ZnMg2Y [F-43m]
functional: r2SCAN
lightness in the CIE L*a*b* color space: 77
a* value: 2
colour coordinate b*: -4
chroma C*: 4